Calculated properties

Crystal, Symmetry, Case, Functional, Remark, Result
Ti3FeCoIr, I4/mmm, -, r2SCAN+rVV10, -, density of states N(E) averaged over approximately E_F ± 0.4 eV 0.529 states/eV per atom; spin polarization P close to the Fermi level 48.23 %; largest on-site spin moment 1.577 μ_B
TiIr2Ga, I4/mmm, "neutral Ir-on-Ga antisite, 32-atom cell", HSE12s, -, density of states N(E) averaged over approximately E_F ± 0.4 eV 0.257 states/eV per atom
Ca3Pd2Au7, C2/m, -, MS0, -, density of states N(E) averaged over approximately E_F ± 0.4 eV 0.355 states/eV per atom
epsilon-nickel nitride, -, -, DFT-LDA, -, density of states N(E) averaged over approximately E_F ± 0.4 eV 0.724 states/eV per atom
Mg8Au2Cu4AlGa, P2/m, -, DFT (r2SCAN), -, density of states N(E) averaged over approximately E_F ± 0.4 eV 0.275 states/eV per atom
Ca2Pd3AgSb4, C222, "Zn on the Pd site (ZnPd) (5-fold site), 1 in 9", DFT (PBEsol), -, density of states N(E) averaged over approximately E_F ± 0.4 eV 0.373 states/eV per atom
CaPd4Sn2, I4/mcm, -, optPBE-vdW, -, density of states N(E) averaged over approximately E_F ± 0.4 eV 0.408 states/eV per atom
aluminum diboride (AlB2), P6/mmm, "Co on the Al site (CoAl), 1 in 18", DFT (r2SCAN), doubtful, density of states N(E) averaged over approximately E_F ± 0.4 eV 0.108 states/eV per atom; total magnetic moment per cell 2.296 μ_B